Calculated properties

* orthorhombic TaWNi₆ (Pmm2, #25): r2SCAN resistivity times mean free path along worst axis 25.9 ×10⁻¹⁶ Ω m²
* monoclinic Hf₂ZrNi₂Pd₂As₄ (Pm, #6): r2SCAN resistivity times mean free path along worst axis 259 ×10⁻¹⁶ Ω m²